DFT results

* MgZnO2, Pmc2₁ phase, with 12.5% of Mg replaced by W (2.6 × 10^21 cm^-3), long-range-ordered alloy, regularly spaced neutral dopants, constrained to the pristine r2SCAN cell, no SO coupling: r2SCAN (remark: not checked against measurements; the host is distorted throughout the cell) theoretical mean position of the majority-spin W d level in the band gap with respect to the valence band top 2.43 eV, theoretical low-energy edge of the majority-spin tungsten d level in the forbidden gap, referenced to the valence band top 2.32 eV, theoretical E_top of the majority-spin W d gap level − E_VBM 2.59 eV, occupation of the W d level in the gap, majority spin 100 %, fraction on W of the majority-spin W d level in the gap 68 %
* amorphous gallium zinc oxide with an atomic Ga:Zn ratio of 1:5, O atom (bonded to 4 Zn at 1.90 to 2.03 Å), defect-free quenched configuration #4: LAK on r2SCAN geometries (remark: such values missed their lab check; a learned potential made the glass) NQCC C_Q for ¹⁷O 2.17 MHz
* bare molybdenum (110) substrate, band of the antisymmetric C-H stretch of CH3 bonded to Ga (2 modes per cell) at the reacting site after the step GaMe3 → GaMe2* + Me*, A_cell = 1.1 nm²: PBEsol (remark: the product may have lower forms) average length of the stretching bonds 1.101 Å
* monoclinic ZrO2 [P2_1/c], Ga_{Zr}-Va_{O} complex, charge +2, spin 1/2, on the O site with 3 Zr at a mean 2.09 Å, about C1 symmetry, nucleus: Zr with 7 O at 2.04 to 2.30 Å, 4.47 Å from the atom with the most spin: r2SCAN on HSE06 geometries (remark: the isotropic part lacks core polarization; in a test radical the isotropic part was over 25% off the all-electron value) ⁹¹Zr anisotropic hyperfine coupling constant b (A∥ = a + 2b) -0.99 MHz
* non-crystalline In–Ga–Zn oxide with [In]:[Ga]:[Zn] = 1:3:6, Zn atom (bonded to 4 O at 1.88 to 2.10 Å), defect-free quenched configuration #6: LAK on r2SCAN geometries (remark: such values missed their lab check; a learned potential made the glass) electric quadrupole interaction constant C_Q(⁶⁷Zn) -25.4 MHz
* Ni(iPr-amd)2 adsorbed on Ni/Si-terminated NiSi(111) precovered with 3.9 Cl per nm², 1.54 nm² cell, iPr-amd: N,N'-diisopropylacetamidinate: rev-vdW-DF2 (remark: the surface itself rearranges; the layer rearranges into a higher form than its reference, and a lower one may exist; an adsorbed state may be short-lived; the search may have missed a lower arrangement of the layer) d(Ni_ads–Si_surf), shortest 2.21 Å, nearest-neighbour distance from adsorbate Ni to surface Ni 2.49 Å, d(N_ads–Si_surf), shortest 1.86 Å, longest C-C bond length in the adsorbate 1.54 Å, longest Ni-N bond length in the adsorbate 2.07 Å, longest C-N bond length in the adsorbate 1.51 Å
* silanol-terminated SiO2(101) in the α-cristobalite structure, αOH = 4.9 OH/nm² (single silanols only), reaction O-SiH3* + H2O2 → O-SiH2(OH)* + H2O (oxidant's insertion; following O-H* + SiH3(NiPr2) → O-SiH3* + HNiPr2; the grafted Si is bonded to one O of the surface), lateral cell area of 1.63 nm²: transition-state theory on ωB97M-V//r2SCAN+rVV10 (remark: not checked against measurements) log10 k_ads→TS (k in s⁻¹) at 300 °C -0.6, log10 k_ads→TS (k in s⁻¹) at 400 °C 1.2
* hydroxylated (-111) face of monoclinic-phase HfO2 bearing 2.3 terminal and 2.3 bridging OH groups per square nanometer, C atom (in C8H24N4Ta; bonded to 3 H and N; one of 8 alike) of the adsorbed product of the step O-H* + Ta(NMe2)5 → O-Ta(NMe2)4* + HNMe2, coverage 0.76 × 10¹⁴ cm⁻²: HSE06 ΔSCF on r2SCAN+rVV10 geometries (remark: its lab check passed, but had no case like this; the product may have lower forms) C 1s core ionization energy (relative to the vacuum level of the surface with no adsorbate, calibrated using one experimental peak) 290.75 eV